Within a mean-field microkinetic model on r2SCAN+rVV10//rev-vdW-DF2 (worse than guessing on published processes), thermal ALD of Mo on Mo(110) from MoO2F2, then HCOOH (doses: 10 Pa for 2 s then 100 Pa for 10 s, with 5 s purges) (remark: this model missed its lab check; saturation is unsure, as dense layers rebuild the surface; no growth of Mo, with solid MoO2 favoured; that may be false, as this functional puts deposition too far uphill) is found to have a net Mo GPC at 300 °C of 0.00 atoms/nm² and a net Mo GPC at 400 °C of 0.00 atoms/nm². thermal ALD of Mo3Si on Si-terminated Mo3Si(110) from MoI4, then SiH3CH3 (doses: 10 Pa for 2 s then 100 Pa for 10 s, with 5 s purges) was studied in a mean-field microkinetic model on optB88-vdW//rev-vdW-DF2 (worse than guessing on published processes) (remark: this model missed its lab check; growth from the precursor alone may be false; saturation is unsure, as dense layers rebuild the surface; no growth of Mo3Si, with solid C favoured; that may be false, as this functional puts deposition too far uphill), where its net Mo GPC at 300 °C equals 0.00 atoms/nm², its net Si GPC at 300 °C equals 0.00 atoms/nm², its net Mo GPC at 400 °C equals 0.00 atoms/nm² and its net Si GPC at 400 °C equals 0.00 atoms/nm². Within a mean-field microkinetic model on optB88-vdW//rev-vdW-DF2 (worse than guessing on published processes), AB-type thermal ALD of MoSi₂ on silicon-terminated hexagonal MoSi₂(10-11) (A = MoCl₅, B = SiH₃Cl) (doses: 10 Pa for 2 s then 100 Pa for 10 s, with 5 s purges) (remark: this model missed its lab check; some by-products' volatility is assumed; saturation is unsure, as dense layers rebuild the surface; etching; that may be false, as this functional puts deposition too far uphill; the amount may depend on the film's assumed reach) is found to have a net Mo GPC at 300 °C of -0.57 atoms/nm², a net Si GPC at 300 °C of -1.1 atoms/nm², a net Mo GPC at 400 °C of -5.0 atoms/nm² and a net Si GPC at 400 °C of -10 atoms/nm².